With r²SCAN-D4//ωB97X-D3(BJ), we obtain for the reaction B(GeH3)Cl2(g) + e⁻ → B(GeH3)Cl⁺(g) + Cl⁻(g) + e⁻ (remark: not checked against measurements) a thermodynamic energy threshold E_thr at 0 K of 8.41 eV.
With CCSD(T)//ωB97X-D3(BJ), we obtain for the electron-attachment-induced cleavage of vapor-phase ClNO into neutral NO and the atomic chlorine anion (remark: not checked against measurements) a thermodynamic energy threshold E_thr at 0 K of -1.99 eV.
Calculations on the gas-phase dissociative ionization e⁻ + SnMe2(OH) → SnMe(OH) + CH3⁺ + 2 e⁻ with ωB97M-V//ωB97X-D3(BJ) (remark: not checked against measurements) yield a thermodynamic energy threshold E_thr at 0 K of 11.00 eV.
Calculations on e + SeOF2 → O + SeF2+ + 2e (dissociative ionization, gas phase) with PBE0-D3(BJ)//ωB97X-D3(BJ) (remark: not checked against measurements) yield a thermodynamic energy threshold E_thr at 0 K of 14.24 eV.
Calculations on the gas-phase dissociative electron attachment e⁻ + Ge(SiCl3)Cl3 → GeCl3 + SiCl3⁻ with PBE0-D3(BJ)//ωB97X-D3(BJ) (remark: not checked against measurements) yield a thermodynamic energy threshold E_thr at 0 K of 0.03 eV.
With r²SCAN-D4//ωB97X-D3(BJ), we obtain for the gas-phase dissociative electron attachment e⁻ + Mg(OH)2 → Mg(OH) + OH⁻ (remark: not checked against measurements) a thermodynamic energy threshold E_thr at 0 K of 2.85 eV.
Calculations on the gas-phase ion-pair formation e⁻ + tBu → Me2C=CH2⁺ + H⁻ + e⁻ (parent molecule: tert-butyl radical) with r²SCAN-D4//ωB97X-D3(BJ) (remark: not checked against measurements) yield a thermodynamic energy threshold E_thr at 0 K of 9.80 eV.
With ωB97M-V//ωB97X-D3(BJ), we obtain for the gas-phase electron-impact dissociative ionization LaO + e⁻ → O⁺ + La + 2e⁻ (remark: not checked against measurements; includes a large, rough spin-orbit shift; an atom's spin-orbit lowering may be too small) a thermodynamic energy threshold E_thr at 0 K of 21.50 eV.
Calculations on the reaction BF3(NH3)(g) + e⁻ → BF2(NH3)⁺(g) + F⁻(g) + e⁻ with PBE0-D3(BJ)//ωB97X-D3(BJ) (remark: not checked against measurements; a structure keeps a stray imaginary mode) yield a thermodynamic energy threshold E_thr at 0 K of 9.36 eV.
Calculations on the gas-phase ion-pair formation e⁻ + tBuCHO → tBu⁺ + HCO⁻ + e⁻ (parent molecule: 2,2-dimethylpropanal) with CCSD(T)//ωB97X-D3(BJ) (remark: not checked against measurements) yield a thermodynamic energy threshold E_thr at 0 K of 9.95 eV.
With ωB97M-V//ωB97X-D3(BJ), we obtain for the gas-phase DEA reaction RhOCl + e⁻ → RhCl⁻ + O (remark: not checked against measurements; unsure, as CCSD(T) disagrees; spin-contaminated) a thermodynamic energy threshold E_thr at 0 K of 2.02 eV.
Calculations on the gas-phase ion-pair formation e⁻ + GaH(NMe3) → Ga(NMe3)⁺ + H⁻ + e⁻ with r²SCAN-D4//ωB97X-D3(BJ) (remark: not checked against measurements) yield a thermodynamic energy threshold E_thr at 0 K of 6.99 eV.